Calculated properties

Compound	Space group	System	Theory	Result
stannite Cu2CdGeTe4	-	Re dopant on a Cu site, 1 in every 8 substituted	DFT (PBEsol)	computed gap between filled and empty levels 0.000 eV
AlBAs2(11-20) surface	R3m, no. 160	t_film = 7.3 Å	hybrid DFT (HSE06)	electron affinity 4.19 eV